* ordered Mg₀.₅Zn₀.₅Se (P4/mmm, No. 123): r2SCAN meta-GGA formation energy -0.98 eV per atom
* Be2Ge2P3Sb (C2): DFT (PBEsol) formation energy -0.15 eV per atom